Computed values

Task: estimate the PBE result for rhombohedral Li₄CaMgSi₂ [R3m] (remark: doubtful: it includes the strain energy of another functional's geometry).
Answer: formation enthalpy -0.2 eV atom⁻¹

Task: estimate the PBEsol result for a neutral vacancy on the nitrogen sublattice in willemite-II Si₃N₄ (28-atom simulation cell).
Answer: net magnetic moment of the simulation cell (spin only) 1 μ_B and max. atomic spin moment ms 0.043 μ_B

Q: What does PET-MAD-S 1.6 (machine-learned potential) give for trigonal C₂Si [P3m1]?
A: The volume is 9 Å³ per atom.

Task: estimate the PBE+D3(BJ) result for trigonal Ga₂AlAs₂Sb (112̄0) [P3m1] (film thickness 4.2 Å).
Answer: electron affinity (EA) 3.8 eV

Q: What does r2SCAN give for InAlMgO4 [R3m]?
A: The me* is 0.33 m0.

Task: estimate the PBEsol+SOC result for the (100) surface of LaPd2Ge2 [I4/mmm] (6.6 Å film) (remark: doubtful: it includes the strain energy of another functional's geometry).
Answer: E_surf 1.4 J m⁻²

Task: estimate the PBEsol result for monoclinic PdNiGeSi [P2₁/m].
Answer: minimum nearest-neighbour distance 2.263 Å

Q: What does MEAM (force field) give for monoclinic PdCu₅ (100) [C2/m] (film thickness 12.7 Å)?
A: The E_surf is 1.0 J m⁻².

Q: What does PBEsol give for monoclinic Zn₂PBr [P2]?
A: The mass density is 4.830 g/cc, the mean nearest-neighbour distance is 2.343 Å, the cell parameter a is 6.885 Å, the length of lattice vector b is 3.959 Å, the lattice parameter c is 9.145 Å and the angle β between the conventional lattice vectors a and c is 91.11 deg.

Q: What does r2SCAN+D3(BJ) give for monoclinic NaLi₃C₂O₆ [C2/m] (remark: doubtful)?
A: The hole effective mass mh* harmonically averaged over directions is 3.749 m0.

Q: What does PBE give for sulfur incorporated on the nitrogen sublattice in B1 HfN (1 out of 27)?
A: The cell parameter a is 4.560 Å, the avg. dopant–NN distance (6 neighbors) is 2.441 Å and the relative variation of the volume per atom is 1.744 %.

Q: What does LDA give for monoclinic GeSiO₄ (100) [P2₁] (film thickness 4.3 Å)?
A: The electron affinity (EA) is 4.4 eV.